Simulation summary

PBE+D3(BJ) gives MoSeTe (space group P$\bar{6}$m2) (ε_[1$\bar{1}$00] = +1.5%, uniaxial) a mean lateral strain ε$_{lat}$ of -0.274 %.
PBEsol predicts that ZnS (space group P6$_3$mc) (ε_[0001] = -0.75%, uniaxial) has a mean lateral strain ε$_{lat}$ of 0.208 %.